Calculated properties

When HfTiSi2O8 (C222) (-1.5% uniaxial strain along [010]) is calculated with r2SCAN+D3(BJ)-ATM, the ΔE vs. the undeformed cell is 1.683 meV per atom and the uniaxial stress (tension positive) is -3.385 GPa.